Calculated properties

Formula; Symmetry; Case; Method; Remark; Result
dicalcium cuprate; Immm, No. 71; Sn substituting for Ca, on 1 of 10 sublattice sites; DFT-r2SCAN; -; N(E) within ~0.4 eV of EF 0.149 states/eV per atom
Ba2CaLa3Ge3Sn3; C2, No. 5; -; AM05; doubtful: it includes the strain energy of another functional's geometry; mixing enthalpy with respect to Amm2 CaLaGeSn and Amm2 BaLaGeSn 12.32 meV/atom
In2ZnSSe3; P1, No. 1; Sb substituting for Se (site 2 of 3), on 1 of 15 sublattice sites; DFT-r2SCAN; -; energy of substitution 1.97 eV
ordered Sn0.5Ge0.5S0.25Te0.75; Pm, No. 6; neutral Sn vacancy (2-fold site), 32-atom simulation cell, with respect to the elemental phases; DFT-HSE06; doubtful: it includes the strain energy of another functional's geometry; E_form 1.63 eV